DFT results

According to r2SCAN on HSE06 geometries, F on O's site next to F on O's site in alpha-quartz GeO2 (space group P3121) (charge +1, spin 1/2, about C1 symmetry, nucleus: O with 2 Ge at 1.75 Å, 1.75 Å from the atom with the most spin) (remark: this charge is never the stable one) has a ¹⁷O quadrupole coupling constant of -7.17 MHz and a spin-up minus spin-down electron count in the atom's Voronoi cell of 0.080 electrons. At the harmonic transition-state theory on RPBE//rev-vdW-DF2 level, the reaction Ru(acac)3* → Ru(acac)2* + acac* on Al/Ru-terminated RuAl(110) (acac: acetylacetonate) shows a log₁₀ of the forward rate constant k<sub>f</sub> (s⁻¹) at 200 °C of 9.8, a log₁₀ of the forward rate constant k<sub>f</sub> (s⁻¹) at 300 °C of 10.2, a log₁₀ of the forward rate constant k<sub>f</sub> (s⁻¹) at 400 °C of 10.6, a 300 °C reverse rate constant per site at unit coverages, log10(k/s⁻¹) of 6.7 and a log10 of the reactive sticking probability at 300 °C of -12.2. According to HSE, C on O's site with added H near the interface of amorphous SiO2 on β-Ga2O3(-201) (depth 3.2 Å in β-Ga<sub>2</sub>O<sub>3</sub> (from interface 1)) (remark: one site in one model; includes a wider rearrangement of the stack; an unsure charge correction; the passivant doesn't stay bonded at the defect; its depth differs with its charge; not checked against measurements) has a passivation reaction energy (negative if exothermic) exchanging atoms with H2 molecules (Fermi level at mid-gap of β-Ga2O3) of -3.39 eV. At the r2SCAN + T-matrix and Boltzmann transport level, a Co atom occupying an Al lattice site in AlSb (q = -1, 2S = 3, no scattering by free electrons or holes) (remark: this method missed its lab check on dopants that give free carriers; the defect's scattering is probably a little low; leaves out scattering by the defect's spin or reorientation) shows a lattice thermal conductivity κ<sub>L</sub> (300 K, 1e17 defects/cm³) of 62.8 W/mK, a lattice thermal conductivity at 300 K for a defect concentration of 1 × 10¹⁸ cm⁻³ of 62.5 W/mK, a κ<sub>ph</sub> (T = 300 K, n<sub>def</sub> = 1 × 10¹⁹ cm⁻³) of 59.8 W/mK, a phononic thermal conductivity at 300 K with 1 × 10²⁰ defects per cubic centimeter of 44.3 W/mK and a κ<sub>ph</sub> (T = 300 K, n<sub>def</sub> = 1 × 10²¹ cm⁻³) of 18.8 W/mK. According to HSE, Ta in an interstitial position in luzonite Ga<sub>0.75</sub>Al<sub>0.25</sub>As (space group No. 215) (ordered phase of the alloy) (remark: a lower state may be missing; spin-orbit coupling matters here, and is left out; less sure for a partly filled d or f shell; this method missed its lab check) has a (2+/+) double donor level above the valence band of 0.91 eV, a (2+/+) double donor level below the conduction band of 0.76 eV, a (+/0) donor level above the valence band of 1.32 eV and a donor ionization energy (+/0) of 0.35 eV. At the r²SCAN level, Pb on Cd's site in zinc-blende CdTe (space group F-43m) (net spin 0 μB at charge +2 and 1 μB at charge +1) (remark: one charge would lose its carrier to a band; this method missed its lab check) shows a (2+/+) double donor level above the valence band of -0.18 eV and a (2+/+) double donor level below the conduction band of 1.35 eV. According to r²SCAN, an O atom (bonded to 2 In and 2 Ga; 3.95 Å from the defect) at an O vacancy holding two H (charge +2; as one H on metal and a hydroxyl; the missing O was bonded to 2 In and 1 Ga; nearest metals In at 2.0 Å, In at 2.1 Å, Ga at 2.8 Å, Ga at 3.0 Å and Ga at 3.4 Å) in amorphous InGaZnO_x (In/Ga/Zn molar ratio 3/2/1) (remark: such values missed their lab check; a learned potential made the glass) has a ¹⁷O C_Q of -2.14 MHz and a quadrupolar asymmetry parameter η<sub>Q</sub> of 0.74. According to RPBE on r2SCAN+rVV10 geometries, one Nb atom on suspended single-layer 1H-MoSe<sub>2</sub> with a vacancy cluster of one Mo plus its six nearest-neighbour Se atoms (remark: the same calculation in r2SCAN+rVV10 missed its lab check; includes a lasting relaxation of the sheet; the empty opening is metastable) has a binding energy at the most stable site, relative to the free atom (positive = bound) of 8.28 eV, an energy at the top of the pass-through barrier, relative to the atom far from the sheet of -7.50 eV, an energy at the most stable site relative to an adatom on the pristine sheet of -6.58 eV and a saddle-point energy for permeation through the sheet, relative to an adatom on the pristine sheet of -5.80 eV.